crystal & symmetry & system & functional & result \\
\hline
ordered Cd$_{0.5}$Zn$_{0.5}$Sb$_2$ & P2$_1$2$_1$2$_1$ & temperature: 300 & Boltzmann equation in PET-MAD, on a structure that the potential relaxed and DFT didn't & κ$_C$/(κ$_P$ + κ$_C$) at 300 K (phonon BTE, ML potential) 2.63 %; proportion of heat-carrying phonon scattering due to 4-phonon interactions at 300 K (Peierls-Boltzmann equation, machine-learning force field) 10.8 %; Λ$_{50}$ at 300 K (phonon BTE, MLIP) 131.5 nm; aa component of the lattice thermal conductivity tensor at 300 K (phonon Boltzmann equation, ML interatomic potential) 3.08 W m-1 K-1; MLIP-based phonon thermal conductivity in the b direction at 300 K from Boltzmann transport theory 3.11 W m-1 K-1; lattice thermal conductivity along the c axis at 300 K (BTE, MLIP) 2.43 W m-1 K-1 \\
Cs3AgAl4O8 & Pca21 & - & Boltzmann equation in r²SCAN & relative coherence contribution to the lattice thermal conductivity at 300 K (BTE, r2SCAN) 53.13 %; ⟨Γ/ω⟩ (phonon BTE, r2SCAN, 300 K) 3.57 % \\
Cs$_5$NiO$_2$(O$_2$)$_2$ & P1 & - & r²SCAN+U & Debye velocity v$_D$ 1.53 km s⁻¹; maximum sound velocity over all directions 3.63 km s⁻¹; slowest speed of sound in any crystal direction 0.87 km s⁻¹; polycrystalline acoustic impedance 13.3 MRayl; minimum lattice thermal conductivity at 300 K (Cahill model) 0.37 W m-1 K-1 \\
ScTi2Ru3 & P-3m1 & - & r²SCAN & magnetization M 0.00 μB per atom \\